DFT results

rVV10 run on HfTaSe2Te2, atomically thin sheet (remark: doubtful) finished: electron work function = 4.46 eV
PBEsol run on TiTaNbCo9 [P4mm], under biaxial strain of -1.5% in the (110) plane finished: V/N = 11.1 A^3/atom
PET-OMat-S+D3(BJ) (machine-learned potential) run on C3Si3N8 [R3] (remark: without LO-TO splitting) finished: highest Γ-point phonon frequency = 1656 cm^-1
PBEsol run on In4Al3GaS12 [R3] finished: calculated bandgap = 0.88 eV
optB88-vdW run on CuPdNiGa [F-43m], pressurized to 2.5 GPa finished: calculated bandgap = 0.00 eV
PBE run on Mn3Sn [P63/mmc], spins ferromagnetic (remark: doubtful) finished: density of states within about 0.2 eV of the Fermi energy = 0.858 states/eV per atom, spin polarisation near the Fermi level = -1.52 %
r2SCAN run on CsCl-type LaHg [Pm-3m] finished: density of states within about 0.2 eV of the Fermi energy = 1.376 states/eV per atom, average Fermi velocity = 3.207 10⁵ m/s
MACE-MPA-0 (machine-learned potential) run on Y2Fe5Ni5 [Amm2], under biaxial strain of +1% in the (001) plane finished: E_strain = 2.016 meV/atom, mean in-plane stress σ∥ (positive = tensile) = 2.218 GPa